With HSE, we obtain for La4Ag3Au in P4/mmm (at p = 2 GPa) a calculated band gap of 0.00 eV.
Calculations on C18H12Br4 in P-1 (at p = 4 GPa) with HSE06+D3(BJ) yield a calculated smallest direct gap of 1.795 eV.
With rev-vdW-DF2, we obtain for Bi2Sb4SeTe8 in Cm ((001) plane strained biaxially by +3.6%) a volume of 33.8 Å³/atom.
With HSE, we obtain for CuAl2S3I in Cm (ε = +4.5% along [100], all other strain components zero) a calculated band gap of 2.64 eV.